Calculated properties

HSE06 run on orthorhombic PtSSn (space group Pmn2_1, no. 31) finished: calculated min. direct gap = 1.35 eV
HSE06 run on tetragonal Br5InK4 (space group I4/m, no. 87) finished: calculated min. direct gap = 3.67 eV
an independent-particle absorption spectrum (r2SCAN, shifted to HSE06's gap) run on triclinic Ca2S6SnSr3 (space group P1, no. 1), gap: HSE06, wavelength: 589, thickness: 500 finished: calculated absorption onset offset E_onset − E_g = 0.27 eV, refractive index at 589 nm = 2.54, birefringence Δn at 589 nm = 0.259
HSE06 run on tetragonal lithium metathioborate (space group I-42d, no. 122) finished: calculated min. direct gap = 3.38 eV
GW (G₀W₀@r2SCAN) run on Rb2Se2O5 (space group P1) finished: calculated E_gap = 6.5 eV
r²SCAN run on hexagonal CaGaSi (space group P-6m2, no. 187) finished: fraction of incident solar radiation absorbed by a flat surface = 54 %, −ε′/ε″ (633 nm) = 0.00, optical reflectivity at a wavelength of 633 nm = 27 %, luminous transmittance in daylight (10 nm film) = 43 %, reflectance contrast between polarisations at 633 nm = 5 points, plasma frequency anisotropy ω_p,mid/ω_p,max along the principal axes = 1
r²SCAN run on rhombohedral barium hexafluoropalladate (space group R-3m, no. 166) finished: magnetic moment per atom = 0.0 μB/atom
r²SCAN run on monoclinic ClI2Ir (space group C2/m, no. 12) finished: ε_inf = 5.82
r²SCAN run on rhombohedral GaO6SbZn2 (space group R3, no. 146) finished: volume per atom = 10 Å³/atom
r²SCAN run on ZrSnO4 (space group Cmmm) finished: formation energy = -2.8 eV atom⁻¹
r²SCAN run on tetragonal AlHMn2 (space group I-4m2, no. 119) finished: √⟨v_F²⟩ = 2.65 10⁵ m/s, majority-minus-minority spin difference in the squared Drude plasma frequency Δ(ω_p²) = 0.0 eV²
PBEsol, quasi-harmonic to first order run on hexagonal LaPRh (space group P6_3/mmc, no. 194) finished: average linear thermal expansion coefficient at 300 K (PBEsol) = 8.7 ppm/°C, mean linear CTE (300–1000 K, PBEsol) = 9.1 ppm/°C, thermodynamic Gruneisen parameter γ_th from PBEsol at T = 300 K = 1.58, (∂P/∂T)_V at 300 K from PBEsol = 3.13 MPa/K
r2SCAN+rVV10 run on orthorhombic BFY (space group Cmcm, no. 63) finished: width of the transparency window above the lowest plasmon = 0.47 eV, hyperbolic bandwidth = 1.82 eV, chroma √(a*² + b*²) = 26, L* colour parameter = 65, CIE a* = 8, CIELAB b* = 25
HSE06 run on Ba2MgIn2As4 (space group C222) finished: formation energy = -0.8 eV atom⁻¹
r2SCAN+rVV10, harmonic run on Ge19Sb4I4 (space group P-43n), element: Sb finished: 1D u_rms(Sb) at 298 K (r2SCAN+rVV10) = 0.085 Å
r2SCAN, from the optical spectrum run on tetragonal O6PbTh2Y2 (space group I4/mmm, no. 139) finished: free-carrier plasma energy = 3.62 eV